First-principles data

rutile GeO2 in P42/mnm, Ta migration by the interstitial mechanism, path: the lowest for long-range travel along one line, charge +3; r2SCAN meta-GGA (remark: a rival form or path lies close; not checked against measurements); migration barrier at a hydrostatic volume change of -1.5%: 2.822 eV; migration barrier at a hydrostatic volume change of +1.5%: 2.951 eV; migration barrier at -2% biaxial strain in the (001) plane: 2.745 eV; migration barrier at +2% biaxial strain in the (001) plane: 2.868 eV; migration barrier at -1% strain under uniaxial stress along [100] in the most favourable orientation: 2.833 eV; migration barrier at +1% strain under uniaxial stress along [100] in the most favourable orientation: 2.846 eV
cubic scandia in Ia-3, Ca–vacancy pair moving on the Sc sublattice, path: the lowest for long-range travel, charge -4; r2SCAN meta-GGA (remark: the pair may not be bound; a rival form or path lies close; not checked against measurements); migration barrier at a hydrostatic volume change of -1.5%: 2.478 eV; migration barrier at a hydrostatic volume change of +1.5%: 2.454 eV; migration barrier at -2% biaxial strain in the (001) plane in the most favourable orientation: 2.345 eV; migration barrier at +2% biaxial strain in the (001) plane in the most favourable orientation: 2.264 eV; migration barrier at -1% strain under uniaxial stress along [110] in the most favourable orientation: 2.425 eV; migration barrier at +1% strain under uniaxial stress along [110] in the most favourable orientation: 2.466 eV
Nb in Im-3m, Ti migration by the vacancy mechanism, path: the lowest for long-range travel, on Nb's site, paired with a vacancy of Nb; DFT (PBEsol) (remark: this method makes the host too soft in shear; a rival form or path lies close; an unconfirmed saddle; this method missed its lab check); migration barrier at a hydrostatic volume change of -1.5%: 0.478 eV; migration barrier at a hydrostatic volume change of +1.5%: 0.496 eV; migration barrier at -2% biaxial strain in the (110) plane in the most favourable orientation: 0.413 eV; migration barrier at +2% biaxial strain in the (110) plane in the most favourable orientation: 0.430 eV; migration barrier at -1% strain under uniaxial stress along [100] in the most favourable orientation: 0.474 eV; migration barrier at +1% strain under uniaxial stress along [100] in the most favourable orientation: 0.474 eV
aluminum arsenide, Ti hopping between interstitial positions, path: the lowest for long-range travel, charge +1; r2SCAN meta-GGA (remark: not checked against measurements); migration barrier at a hydrostatic volume change of -1.5%: 2.045 eV; migration barrier at a hydrostatic volume change of +1.5%: 1.877 eV; migration barrier at -2% biaxial strain in the (001) plane in the most favourable orientation: 2.054 eV; migration barrier at +2% biaxial strain in the (001) plane in the most favourable orientation: 1.819 eV; migration barrier at -1% strain under uniaxial stress along [110] in the most favourable orientation: 1.964 eV; migration barrier at +1% strain under uniaxial stress along [110] in the most favourable orientation: 1.914 eV
alpha-aluminum oxide in R-3c, Mn hopping between interstitial positions, path: the lowest for long-range travel within one plane, charge +1; r2SCAN meta-GGA (remark: a change of spin could lower the barrier; a rival form or path lies close; the supercell may bias an open shell's anisotropy; not checked against measurements); migration barrier at a hydrostatic volume change of -1.5%: 2.938 eV; migration barrier at a hydrostatic volume change of +1.5%: 2.521 eV; migration barrier at -2% biaxial strain in the (001) plane: 3.048 eV; migration barrier at +2% biaxial strain in the (001) plane: 2.405 eV; migration barrier at -1% strain under uniaxial stress along [100] in the most favourable orientation: 2.723 eV; migration barrier at +1% strain under uniaxial stress along [100] in the most favourable orientation: 2.583 eV
baddeleyite (zirconium dioxide), S hopping between interstitial positions, path: the lowest for long-range travel within one plane, charge +2; r2SCAN meta-GGA (remark: a rival form or path lies close; not checked against measurements); migration barrier at a hydrostatic volume change of -1.5%: 2.587 eV; migration barrier at a hydrostatic volume change of +1.5%: 2.225 eV; migration barrier at +2% biaxial strain in the (001) plane: 2.283 eV; migration barrier at -1% strain under uniaxial stress along [100]: 2.387 eV; migration barrier at +1% strain under uniaxial stress along [100]: 2.460 eV
nickel, Zr–vacancy pair moving on the Ni sublattice, path: the lowest for long-range travel; RPBE (remark: this method missed its lab check); migration barrier at a hydrostatic volume change of -1.5%: 1.216 eV; migration barrier at a hydrostatic volume change of +1.5%: 1.132 eV; migration barrier at -2% biaxial strain in the (111) plane in the most favourable orientation: 1.271 eV; migration barrier at +2% biaxial strain in the (111) plane in the most favourable orientation: 1.124 eV; migration barrier at -1% strain under uniaxial stress along [100] in the most favourable orientation: 1.135 eV; migration barrier at +1% strain under uniaxial stress along [100] in the most favourable orientation: 1.127 eV
gallium antimonide, B–vacancy pair moving on the Ga sublattice, path: the lowest for long-range travel, charge -3; r2SCAN meta-GGA (remark: not checked against measurements); migration barrier at a hydrostatic volume change of -1.5%: 2.595 eV; migration barrier at a hydrostatic volume change of +1.5%: 2.586 eV; migration barrier at -2% biaxial strain in the (001) plane in the most favourable orientation: 2.499 eV; migration barrier at -1% strain under uniaxial stress along [110] in the most favourable orientation: 2.521 eV; migration barrier at +1% strain under uniaxial stress along [110] in the most favourable orientation: 2.573 eV